Simulation summary

lutetium monosilicide (Cmcm) was studied in r²SCAN, where its unscreened Drude plasma energy equals 4.25 eV, its lowest principal unscreened plasma frequency equals 2.46 eV, its first (lowest) plasmon energy equals 16.05 eV, its absorptance averaged over the solar spectrum in the opaque limit equals 51 %, its daylight transmission at 10 nm thickness equals 30 % and its bandwidth of hyperbolic dispersion equals 0.52 eV.
Within r²SCAN, GaPt8Si2 (C2/m) is found to have an unscreened Drude plasma energy of 6.51 eV, a lowest principal unscreened plasma frequency of 6.35 eV, a first (lowest) plasmon energy of 19.74 eV, a plasmonic figure of merit −ε′/ε″ at 633 nm of 0.41, an absorptance averaged over the solar spectrum in the opaque limit of 30 % and a daylight transmission at 10 nm thickness of 21 %.
Within r²SCAN, In5Y3 (Cmcm) is found to have an unscreened Drude plasma energy of 3.24 eV, a lowest principal unscreened plasma frequency of 2.79 eV, a first (lowest) plasmon energy of 12.44 eV, a plasmonic figure of merit −ε′/ε″ at 633 nm of 0.12, an absorptance averaged over the solar spectrum in the opaque limit of 41 % and a daylight transmission at 10 nm thickness of 25 %.
Within r²SCAN, Ba3Bi2O9Sc (P-3m1) is found to have an unscreened Drude plasma energy of 1.90 eV, a lowest principal unscreened plasma frequency of 0.87 eV, a first (lowest) plasmon energy of 0.94 eV, an onset of interband transitions of 1.42 eV, a width of the transparency window above the plasmon of 0.48 eV and an absorptance averaged over the solar spectrum in the opaque limit of 81 %.